PBEsol on HSE06 geometries run on Si, gold–carbon complex (Au_Si–C_i), charge 0, spin 3/2, about Cs symmetry, nucleus: Si with 3 Si at 2.38 to 2.39 Å and 1 Au at 2.53 Å, 5.66 Å from the atom with the most spin (remark: a state with opposed spins is lower; the ground state is unsure; not a gapped ground state in this method) finished: net spin on the atom (in its Voronoi cell) = 0.060 electrons
r²SCAN on HSE06 geometries run on α-quartz SiO2 [P3221], iron at the silicon position (FeSi), charge -1, spin 5/2, about C2 symmetry, nucleus: Fe with 4 O at 1.83 to 1.84 Å, part of the defect and with the most spin finished: net spin on the atom (in its Voronoi cell) = 4.151 electrons
DD-PBE0 on HSE06 geometries run on hafnon (HfSiO4), vacancy–hydrogen complex (V_O–H_i), charge 0, spin 1/2, about Cs symmetry, nucleus: Hf with 7 O at 2.12 to 2.25 Å, with the most spin (remark: this charge is never the stable one) finished: net spin on the atom (in its Voronoi cell) = 0.305 electrons
r²SCAN on HSE06 geometries run on beta-Si3N4 [P63/m], Fe on Si's site, charge +1, spin 5/2, about Cs symmetry, nucleus: Si with 4 N at 1.72 to 1.76 Å, 3.17 Å from the atom with the most spin (remark: a state with opposed spins is lower; not HSE06's ground state) finished: net spin on the atom (in its Voronoi cell) = 0.004 electrons
PBEsol on HSE06 geometries run on 4H-SiC, vacancy–hydrogen complex (V_Si–H_i), 4H polytype, charge -2, spin 1/2, on the quasi-cubic site of Si, about C1 symmetry, nucleus: Si with 4 C at 1.84 to 1.90 Å, 1.84 Å from the atom with the most spin finished: net spin on the atom (in its Voronoi cell) = 0.017 electrons
DD-PBE0 on HSE06 geometries run on monoclinic HfO2 [P21/c], vacancy on the hafnium sublattice (VHf), charge +1, spin 1/2, about C1 symmetry, nucleus: Hf with 7 O at 2.02 to 2.24 Å, 4.22 Å from the atom with the most spin (remark: a lower, rearranged state exists; the state is in doubt) finished: net spin on the atom (in its Voronoi cell) = 0.009 electrons
r²SCAN on HSE06 geometries run on alpha-Al2O3 [R-3c], Zn on Al's site, charge +1, spin 1, about C3 symmetry, nucleus: Al with 6 O at 1.84 to 1.96 Å, 1.9 Å from the atom with the most spin, mean of 3 alike finished: net spin on the atom (in its Voronoi cell) = -0.004 electrons
DD-PBE0 on HSE06 geometries run on zinc-blende SiGe [F-43m], interstitial Fe, an ordered alloy, charge +1, spin 3/2, about C3v symmetry, nucleus: Ge with 4 Si at 2.38 to 2.40 Å, 4.89 Å from the atom with the most spin finished: net spin on the atom (in its Voronoi cell) = 0.031 electrons